Calculated properties

Compound, Space group, Case, Method, Remark, Largest persistent d-electron local moment in the paramagnet [Bohr magnetons], Largest instantaneous d-electron local moment [Bohr magnetons]
CoPt₃O₆, Cmmm, under 2 GPa pressure, PBEsol+DMFT, not the ground state, 2.909, 2.928
Sr₂MnSnO₆, I4/m, under biaxial strain of +2.4% in the (001) plane, PBEsol+DMFT, -, 2.992, 3.189